Computed values

ωB97M(2)//PBE0-D3(BJ) run on gas-phase reaction Al(CH3CH(CH3)O)(N(CH3)2)2 → AlH(CH3CH(CH3)O)(N(CH3)2) + CH3NCH2 (remark: the same calculation in ωB97M-V missed its lab check on main-group barriers) finished: enthalpy of activation at 298 K for a single step = 181.7 kJ/mol
LAK on r²SCAN geometries run on amorphous In-Zn-O with In:Zn = 1:5, In atom (neighbours O at 2.13, 2.15, 2.17, 2.18, 2.19 and 2.22 Å; nearest metal Zn at 2.86 Å; 4.42 Å from the defect) at interstitial H (charge 0; as H on metal; nearest metals Zn at 1.8 Å, In at 2.0 Å, Zn at 2.8 Å, Zn at 2.9 Å and Zn at 3.0 Å) (remark: a learned potential made the glass; the structure isn't a minimum in HSE06; the isotropic part lacks core polarization; this form is never the stable one in HSE06) finished: isotropic ¹¹⁵In HFCC = -24.4 MHz, smallest-magnitude principal value of the ¹¹⁵In hyperfine tensor = -21.8 MHz, principal value of A(¹¹⁵In) with the second-largest magnitude = -25.5 MHz, largest-magnitude principal value of the ¹¹⁵In hyperfine tensor = -25.8 MHz
dielectric-dependent range-separated hybrid r²SCAN run on h-BN (monolayer, free-standing), defect: Si_N (remark: the conduction band edge is a weakly bound state; such values missed their lab check) finished: (0/1+) charge transition level below the CBM = 6.45 eV, (1-/0) charge transition level below the CBM = 3.19 eV
scalar-relativistic PBE0 run on pair of neutral B and Ta atoms in vacuum, lowest electronic state found, relative to the separate atoms (remark: not checked against measurements) finished: V(r = 0.15 Å) = 10707.3 eV, V(r = 0.2 Å) = 5893.2 eV, V(r = 0.25 Å) = 3575.3 eV, V(r = 0.3 Å) = 2328.5 eV, V(r = 0.35 Å) = 1579.6 eV, V(r = 0.4 Å) = 1098.1 eV
LDA run on wurtzite AlN with Sc on 27.1% of the cation sites, (0001) film at -1% biaxial strain, one quasi-random Al35Sc13N48 cell (remark: not checked against measurements) finished: stiffened longitudinal acoustic velocity along c = 9.21 km s⁻¹
LAK on r²SCAN geometries run on amorphous In-Ga-Zn oxide (In:Ga:Zn = 1:2:1), O atom (neighbours Zn at 1.97 Å (which has 4 O), In at 2.15 Å (4 O), In at 2.23 Å (6 O), Ga at 2.28 Å (5 O); 2.28 Å from the defect) at an O vacancy (charge +1; the missing O was bonded to 1 In and 2 Zn; nearest metals Zn at 1.8 Å, In at 1.8 Å, Zn at 1.9 Å, Ga at 3.5 Å and Ga at 3.7 Å) (remark: not checked against measurements; a learned potential made the glass; this form is never the stable one in HSE06) finished: Fermi contact coupling A_iso of ¹⁷O = -89.0 MHz, ¹⁷O hyperfine principal value (smallest in magnitude) = -74.0 MHz, ¹⁷O hyperfine principal value (intermediate in magnitude) = -75.0 MHz, ¹⁷O hyperfine coupling Azz (largest-magnitude principal value) = -120 MHz
r²SCAN + Boltzmann transport with a constant mean free path run on Li2AgGe (R-3m), r2SCAN structure (remark: this method missed its lab check; so anisotropic that a polycrystal's value can lie far from the mean) finished: ordinary low-field Hall coefficient RH for B ∥ a at 295 K (negative for electrons) = 4.42 ×10⁻¹⁰ m³/C, low-field ordinary RH (295 K, H ∥ c) = 4.00 ×10⁻¹⁰ m³/C, ordinary Hall coefficient R0 in the weak-field limit at 295 K, averaged over directions (negative for electron-like carriers) = 4.28 ×10⁻¹⁰ m³/C
PBEsol run on wurtzite AlN with 25% Zn and 25% Ti on the cation sublattice, stress-free, one quasi-random Al24Zn12Ti12N48 cell, uniform polarization reversal through the layered hexagonal structure (remark: not checked against measurements) finished: polarisation switching barrier = 89.3 meV per formula unit, end-point energy difference of the switching path (final minus initial) at fixed dopant arrangement = 6.0 meV per formula unit, spontaneous polarization Ps (half the switched charge along c) = 124.3 μC cm⁻²